DFT results

Mn substituting for Mg in orthorhombic MgGeN2 [Pna21] (1 in 8) was studied in r2SCAN meta-GGA, where its length of lattice vector a equals 5.497 Å, its b equals 6.611 Å, its cell parameter along the c axis equals 5.182 Å, its average distance from the impurity site to the 4 nearest atoms equals 2.109 Å and its atomic volume change ΔΩ/Ω_0 equals 0.273 %.

Si replacing As (SiAs) (site 6 of 6) in AlGaBAs₃ [#6] (1 of 24 replaced) was studied in DFT (PBEsol), where its length of lattice vector a equals 6.659 Å, its b equals 3.737 Å, its cell parameter along the c axis equals 9.327 Å, its average distance from the impurity site to the 2 nearest atoms equals 2.066 Å and its atomic volume change ΔΩ/Ω_0 equals -0.384 %.